Simulation summary

| Compound | Space group | Case | Method | Remark | Result |
|---|---|---|---|---|---|
| (100) CaMgSi2P4 surface | I-4, #82 | t_film = 9.5 Å | TASK | - | EA 4.4 eV |
| (100) BeHgZnS3 surface | Imm2, #44 | t_film = 5.6 Å | DFT-PBEsol | - | EA 4.1 eV |
| VMoC | P3m1, #156 | - | r2SCAN+SOC | doubtful: it includes the strain energy of another functional's geometry | E_f -0.4 eV/atom |
| (010) In3Al2As4Sb surface | Imm2, #44 | t_film = 4.3 Å | PBEsol+D3 | - | valence band maximum below the vacuum level 4.8 eV |
| (100) Mn2ZrGe2 surface | I4/mmm, #139 | t_film = 5.6 Å | DFT (r2SCAN) | - | average distance from each atom to its closest neighbor 2.550 angstrom; slab thickness between the outermost nuclei 4.299 angstrom; shortest nearest-neighbor distance 2.395 angstrom |
| orthorhombic CaZrO3 | - | Hf-for-Ca substitution (Hf_Ca), site fraction 1/8 | MS-B86bl | doubtful: it includes the strain energy of another functional's geometry | substitution energy E_sub 3.6 eV |
| V4GaGeC2 | P-6m2, #187 | - | PET-MAD-S 1.6 (machine-learned potential) | - | min. optical phonon freq. at Γ (imag. as negative) 101.6 1/cm |
| TiNb | I4/mmm | neutral Ti-on-Nb antisite (site 2 of 2), 32-atom cell | hybrid DFT (HSE06) | - | electronic DOS in a window of about ±0.4 eV centered on the Fermi energy 1.195 states/eV per atom |
| (010) SrRh2Ga2 surface | Fddd, #70 | t_film = 5.2 Å | DFT (r2SCAN) | - | average distance from each atom to its closest neighbor 2.565 angstrom; slab thickness between the outermost nuclei 3.734 angstrom; shortest nearest-neighbor distance 2.405 angstrom |
| MnAl | P4/mmm | (101) surface, 6.4 Å film | DFT (r2SCAN) | - | vacuum work function 4.7 eV |
| Hf2Pt9Zn | P4/mmm | Pd substituting for Pt (site 2 of 4), 1 in 18 | DFT (r2SCAN) | - | substitution energy E_sub 0.3 eV |
| Cu2GeTe3 | Fdd2, #43 | neutral missing Ge atom (v_Ge), 24 atoms per supercell | HSE03 | - | electronic DOS in a window of about ±0.4 eV centered on the Fermi energy 0.395 states/eV per atom |